When PbTl₂Po₂ [R3̄m] is calculated with r²SCAN+rVV10, the energy above hull (E_hull) is 35 meV/atom, the cohesive energy is 2.81 eV/atom, the crystal density is 9.58 g/cm^3 and the ΔEf with SOC is -0.173 eV/atom. When Cu2Zn3(SO4)2(OH)6·4H2O [P-1] is calculated with r²SCAN shifted to the HSE06 gap, the refractive index at 15° from [001] at a wavelength of 589 nm is 1.58, the n (λ = 589 nm, E ⊥ ac) is 1.60 and the RI at 589 nm (vibration direction 16° from a) is 1.61. We ran r²SCAN on LaAgSe₂O₈ [P1̄] and found that its stiffness coefficient c24 is -5.7 GPa, its stiffness coefficient c25 is -1.4 GPa, its stiffness coefficient c26 is 6.7 GPa, its stiffness coefficient c34 is -9.2 GPa, its stiffness coefficient c35 is 3.7 GPa and its stiffness coefficient c36 is 8.0 GPa. When C₁₇H₂₂O₅S [P1] is calculated with r²SCAN+rVV10 shifted to the HSE06 gap, the 589 nm refractive index along an indicatrix axis inclined at 8° to b is 1.61, the RI at 589 nm (vibration direction 18° from a) is 1.76 and the refractive index at 589 nm nearly normal to the ab plane is 1.81. When GeH₂I₂ [C2/m] is calculated with r²SCAN with spin–orbit coupling, the r2SCAN band gap with spin-orbit coupling is 2.28 eV. When C16H11NO3 [P-1] is calculated with r²SCAN+rVV10, the energy above hull (E_hull) is 216 meV/atom, the cohesive energy is 5.40 eV/atom and the crystal density is 1.52 g/cm^3. We ran r²SCAN+U shifted to the HSE06 gap on tetragonal Ruddlesden–Popper Mn₂Ca₃O₇ and found that its calculated absorption threshold measured from the band-gap energy is 0.47 eV, its direct optical absorption onset E_onset at 10 μm⁻¹ is 3.25 eV, its direct optical absorption coefficient α at λ = 589 nm is 0.00 per μm and its ideal solar conversion efficiency of a 0.5 micron thick PV cell without phonon-assisted absorption is 6.0 %. When ZnGe2VO6 [P21/c] is calculated with r²SCAN+U, the magnetic moment is 0.00 μ_B/atom. We ran r²SCAN on Np₃PaNa₄N₈ [R3̄m] and found that its spin polarization of the current is 100 %. When RuPuSr₂O₆ [P2₁/c] is calculated with r²SCAN+U, the formation energy from the elements is -2.75 eV/atom. We ran r²SCAN+rVV10 on AuCs₃Se₂ [R3̄c] and found that its density of states effective mass for electrons is 0.47 m₀, its effective DOS Nc (T = 300 K) is 8.1e+18 per cm³, its spacing of the two lowest CBs is 0.82 eV, its mh* is 2.4 m₀, its density of states effective mass of holes is 3.5 m₀ and its effective valence band density of states (300 K) is 1.7e+20 per cm³. When Tl₂TeBr₂Cl₄ [I4/m] is calculated with r²SCAN+rVV10, the modulus of the bromine nuclear quadrupole coupling e²Qq/h is 232 MHz, the Br NQR frequency ν_NQR (highest line) is 116 MHz, the Vzz(Cl) is 15.3 ×10²¹ V/m², the ηQ(Cl) is 0.13, the modulus of the chlorine nuclear quadrupole coupling e²Qq/h is 30.1 MHz and the Cl NQR frequency ν_NQR (highest line) is 15.1 MHz.